First-principles data

Calculations on an extra H atom in amorphous Ti35Al15N50 (mean over cells, no tunneling) with RPBE + harmonic transition-state theory on rescaled r2SCAN geometries and vibrations (remark: not checked against measurements; one hop may have a higher saddle; for H in metallic glasses such barriers are mostly above the measured ones; a learned potential made the glass; may be off by several orders of magnitude) yield a log10 of the diffusivity in m²/s (25 °C) of -36.7, a log10 of the diffusivity in m²/s (100 °C) of -30.6 and a log10 of the diffusivity in m²/s (400 °C) of -19.7. Calculations on rocksalt MgO with 4 Mg replaced by Be in a supercell of 16 formula units (one quasi-random cell, (111) film clamped to the lattice of TiN, space group P1, pseudocubic axes a ≤ b ≤ c) with DFT (LDA) (remark: the same calculation in r2SCAN+rVV10 missed its lab check; for one orientation of the dopants; r2SCAN+rVV10 missed a lab check of how strain shifts anatase's soft mode) yield a soft-mode frequency along a of 379 cm-1, a soft-mode frequency along b of 379 cm-1, a soft-mode frequency along c of 387 cm-1, a soft-mode share of the ionic permittivity along a of 0.13, a soft-mode share of the ionic permittivity along b of 0.07 and a soft-mode share of the ionic permittivity along c of 0.06. With DFT-HSE06, we obtain for the Σ3 (110) twist grain boundary in diamond-cubic C (remark: not checked against measurements) a work of separation of 7.08 J/m². With scalar-relativistic ωB97M-V, we obtain for an isolated system of one neutral xenon atom and one neutral lead atom (lowest-energy electronic solution found, head-on encounter, energy as ECM) (remark: not checked against measurements; lacks spin-orbit coupling, which matters here) a distance of closest approach (at 1 eV) of 2.610 Å, a distance of closest approach (at 3 eV) of 2.341 Å, a distance of closest approach (at 10 eV) of 2.005 Å, a distance of closest approach (at 30 eV) of 1.682 Å and a distance of closest approach (at 100 eV) of 1.340 Å.